When KNa2Nb2O9Ta (space group Pm) is calculated with revTPSS (remark: doubtful: it includes the strain energy of another functional's geometry), the mixing enthalpy with respect to Amm2 K3TaNb2O9 and Amm2 Na3TaNb2O9 is 0.311 meV per atom.
We ran GGA-PBE on K2NaNb2O9Ta (space group Pm) and found that its mixing enthalpy with respect to Amm2 K3TaNb2O9 and Amm2 Na3TaNb2O9 is 1.622 meV per atom.